Simulation summary

At the r²SCAN+rVV10 level, SiMe2Cl2 adsorbed on bare NiSi(010), in the setting Pnma, whose b is the shortest axis (coverage 0.89 per nm², reacted: split into SiC2H6Cl (on Ni and Si) and Cl (on Si), 1 Si-Cl bond opened) (remark: not checked against measurements; the thin slab distorts; the surface is metastable, as it has a lower form; other products may be lower) shows an energy of reactive adsorption from the gas phase, negative for exothermic adsorption of -1.99 eV.
According to DFT-PBEsol, manganese volume diffusion in crystalline fcc copper (remark: the same calculation in r2SCAN missed its lab check) has a relative stability of substitutional Mn (energy above the lowest-energy Mn state there) of 0.00 eV and a substitutional manganese–copper vacancy pair energy relative to the most stable manganese state there of 1.25 eV.
At the rev-vdW-DF2 level, the band of the umbrella of CH3 bonded to Si (3 modes per cell) at the reacting site after the step SiMe3(NMe2) → SiMe3* + NMe2* on bare Si(100), with buckled dimers (p(2×2)) (1.2 nm² cell) (remark: the product may have lower forms) shows an intensity-weighted mean harmonic frequency of 1217 cm⁻¹.
At the r²SCAN+rVV10//rev-vdW-DF2 level, the elementary step Al(CH₃CH(CH₃)O)Cl₂* → Al(CH₃CH(CH₃)O)Cl* + Cl* over γ-TiAl(110) with Al termination (remark: this method puts whole depositions too far uphill; the slab's lower magnetic state isn't used) shows a ΔE_rxn (species adsorbed separately) of 0.34 eV.
According to HSE06 on r²SCAN geometries, an O atom (bonded to 2 In and 1 Ga at 1.94 to 2.14 Å) in amorphous In-Ga-Zn oxide (In:Ga:Zn = 2:2:1) (defect-free, quenched sample 4) (remark: such values missed their lab check; a learned potential made the glass) has a ¹⁷O quadrupolar coupling constant C_Q of 5.14 MHz.
According to r²SCAN+rVV10, a C atom (bonded to 3 H and N; one of 6 alike) of intact adsorbed HfCp(NMe2)3 on pristine surface of amorphous InGaZnO₄ (coverage = 0.86/nm2) (remark: one small patch, and a learned potential made the glass) has a length of the shortest carbon–hydrogen bond of 1.08 angstrom, a maximum bond distance r_max(C–H) of 1.10 angstrom, a C–N bond length of 1.48 angstrom and a vertical position with respect to the top non-H surface atom prior to adsorption of 1.2 angstrom.
At the r²SCAN+rVV10 level, one chromium atom on free-standing graphene with a six-atom hole (one ring) whose 6 rim atoms are replaced by nitrogen (at its adsorption site) (remark: the spin state depends on the k-mesh) shows a local magnetic moment on the Cr atom from Hirshfeld partitioning of 3.88 Bohr magnetons and a total magnetic moment of 3 Bohr magnetons.
At the ωB97M(2) with measured sublimation enthalpies level, the reaction Ru(PF3)5(g) + 10 NH3(g) → Ru(s) + 5 N2(g) + 5 PH3(g) + 15 HF(g) (remark: the same calculation in ωB97M-V missed its lab check) shows a change in enthalpy on reaction, ΔH, at 298 K of 15.01 eV.
According to optB88-vdW//rev-vdW-DF2, the reaction (Cp)* → CHCHCHCHCH* on Si-terminated TaSi2(10-12) (remark: not checked against measurements) has a ΔE_rxn (species adsorbed separately) of -0.22 eV.
At the rev-vdW-DF2 on r²SCAN+rVV10 geometries level, the reaction P-O + NH3 → P-NH2 + H-O of one molecule with one P-O bond in PSG with a cation fraction P/(P + Si) of 1/9 (model Si₃₂P₄O₇₄) (for one 1.58 Å P–O bond chosen for its low-energy transition state, attacked P coordinated by 4 O, leaving O by 2 P, P–O–P angle 132°) (remark: not checked against measurements; the glass is a bond-switching model; other bonds change too) shows a ΔE(free molecule + empty glass → pre-reaction complex) of -0.72 eV.
At the DFT-PBEsol level, the band of the antisymmetric Mo-Cl stretch of Cl bonded to Mo (one mode per cell) at the reacting site after the step O-MoCl4* + H2O → O-MoCl3(OH)* + HCl (earlier: MoCl5 binds at O-H and loses Cl as HCl) on α-cristobalite SiO2(101) with 4.9 single silanols per nm² (1.6 nm² cell) (remark: such values missed their lab check in r2SCAN+rVV10; the product may have lower forms; less sure, as it couples to atoms that were held) shows an ω_harm of 393 cm⁻¹.
According to ωB97X-D3(BJ), gaseous Mo(CO)⁻ (quartet, anion of: carbonylmolybdenum) (remark: a ground state's spin is unsure) has a harmonic frequency 1 of 4 (lowest to highest) of 351 cm⁻¹, a harmonic frequency 2 of 4 (lowest to highest) of 352 cm⁻¹, a harmonic frequency 3 of 4 (lowest to highest) of 476 cm⁻¹ and a harmonic frequency 4 of 4 (lowest to highest) of 1854 cm⁻¹.
At the r²SCAN+rVV10 level, the etch reaction CoCl2(s) + HI(g) → CoClI(g) + HCl(g) of CoCl₂ (bulk) (space group R-3m) shows an overall reaction energy per removed atom of 2.12 eV.
At the r²SCAN+rVV10 on rescaled rev-vdW-DF2 geometries level, stepped Mo(321) with one Mo atom at a depth of 2.3 Å replaced by Cu (remark: the same calculation in rev-vdW-DF2 missed its lab check on pure metals) shows a substitution energy of Cu for Mo relative to bulk Cu and bulk Mo of 1.32 eV and an energy change on moving the impurity to this site from an equivalent site 4.0 Å below the surface of 0.14 eV.
According to DFT-r2SCAN, polar orthorhombic (Pca21) Hf0.5Zr0.5O2 with Sn on 18.8% of the cation sites (stress-free, one quasi-random Hf13Zr13Sn6O64 cell, uniform polarization reversal through the tetragonal structure) (remark: the same calculation in r2SCAN+rVV10 missed its lab check; real films switch at far lower fields) has a homogeneous-switching coercive field from the path's steepest slope, forward of 16.0 MV/cm and a theoretical intrinsic coercivity from the steepest slope of the polarization-reversal path, backward of 15.5 MV/cm.
According to HSE06-D3//r²SCAN+rVV10, O2 adsorbed on bare monoclinic ZrO2(-111) (coverage 0.75 per nm², intact) (remark: not checked against measurements) has an E_slab+ads − E_slab − E_ads,free of -0.19 eV.
At the r²SCAN-D4//ωB97X-D3(BJ) level, the gas-phase reaction e + Zr(SiH₃)Cl₃ → Zr(SiH₃)Cl₂ + Cl⁺ + 2e (remark: not checked against measurements) shows a thermodynamic threshold energy at 0 K of 18.20 eV.
At the r²SCAN+rVV10//rev-vdW-DF2 level, the reaction Rh(C2H4)2Cp(g) + 15/2 HCHO(g) → Rh(s) + 2 C2H4(g) + 15/2 CO(g) + 5 CH4(g) (remark: this method missed its lab check, putting depositions too far uphill) shows a ZPE-uncorrected reaction energy (electronic energies only) of -2.83 eV, a ΔG_rxn (200 °C, each gas at 1 bar) of -7.15 eV, a ΔG_rxn (300 °C, each gas at 1 bar) of -8.01 eV and a ΔG_rxn (400 °C, each gas at 1 bar) of -8.84 eV.
According to DFT-r2SCAN, W on Ru's site at the top of the slip by [001] on (110) in RuAl (space group Pm-3m) (remark: this method probably overstates the magnetism) has a magnetic moment of the tungsten atom on the lattice site closest to the fault of 0.03 Bohr magnetons and a magnetic moment of W far from the fault of 0.00 Bohr magnetons.
At the transition-state theory on ωB97M(2)//PBE0-D3(BJ) with Lindemann falloff level, the gas-phase reaction Rh(acac)(cod) → Rh(CH3)(cod) + CH3C(O)CHCO (acac: acetylacetonate, cod: 1,5-cyclooctadiene) (remark: the same calculation in ωB97M-V missed its lab check on main-group rates; the saddle lies below the separated products; a bond opens before this saddle, over an unknown barrier) shows a log10 of an upper bound on the rate constant in s⁻¹ at 300 °C, in 100 Pa of N₂ of -7.0.
According to r²SCAN+rVV10, P42/nmc-phase Hf₀.₅Zr₀.₅O₂ whose cation sites are 18.8% Sc and whose O sites are 4.69% vacant, the vacancies compensating the dopant (fully relaxed, single Hf₁₃Zr₁₃Sc₆O₆₁ SQS) (remark: the tetragonal cell is distorted, and is tetragonal only on average; nearer to cubic than to tetragonal) has a mean Z* of Sc of 3.94 e, a mean Z* of Hf of 5.23 e, a mean Z* of Zr of 5.33 e and a mean Z* of O of -2.64 e.
At the DFT-r2SCAN level, an O atom (bonded to 1 In and 3 Zn; 3.30 Å from the defect) at an O vacancy (charge 0; the missing O was bonded to 2 Ga and 1 Zn; nearest metals Ga at 1.3 Å, Ga at 1.7 Å, Zn at 2.3 Å, Ga at 3.1 Å and Zn at 3.1 Å) in amorphous In-Ga-Zn oxide (In:Ga:Zn = 1:3:6) (remark: not checked against measurements; a learned potential made the glass; with the core hole its sign may differ) shows an initial-state O 1s binding energy relative to the average for oxygen in the defect-free film of 0.22 eV and an initial-state O 1s core-level binding energy shift relative to the same atom in the defect-free structure of 0.09 eV.
At the r²SCAN on r²SCAN+rVV10 geometries level, a surface Ge atom (bonded to 3 Ge, and to Si of the adsorbate; 0.5 Å below the adsorbate-free surface's top heavy atom) beside reacted SiH2I2 (split into H2ISi (on Ge) and I (on Ge)) on Ge(100)-p(2×2) (clean, buckled dimers) (coverage = 0.78/nm2) (remark: other products may be lower) shows a ground-state q_Bader(Ge) of -0.09 e and a q_Bader(Ge) with the core hole (hole charge included) of -0.57 e.
According to transition-state theory on rev-vdW-DF2//r²SCAN+rVV10, the reaction HfI4 → HfI4* (between the inhibitors) at a full inhibitor layer of pyridine (bound by pyridine → C5H4N* + ½ H2; 4.7 per nm²), less one molecule per cell, on clean W(110) (surface cell area 1.48 nm², p = 10 Pa) (remark: not checked against measurements; from a constrained structure, not a true saddle; the inhibitors move aside, over an unknown barrier; the top may be a constrained point on the way into the layer; with estimated vibrations) has a log10 of the rate constant from the adsorbed state in s⁻¹ at 250 °C of 10.2.